Calculated properties

gaseous Rh(hfac)(cod), name: (1,5-cyclooctadiene)(hexafluoroacetylacetonato)rhodium; G0W0@ωB97X-D3(BJ)//ωB97X-D3(BJ) (remark: not checked against measurements); ionization energy of occupied level 25, counted from the highest, degenerate levels grouped: 16.0 eV; ionization energy of occupied level 26, counted from the highest, degenerate levels grouped: 16.1 eV; ionization energy of occupied level 27, counted from the highest, degenerate levels grouped: 16.8 eV; ionization energy of occupied level 28, counted from the highest, degenerate levels grouped: 16.9 eV; ionization energy of occupied level 29, counted from the highest, degenerate levels grouped: 17.0 eV; ionization energy of occupied level 30, counted from the highest, degenerate levels grouped: 17.6 eV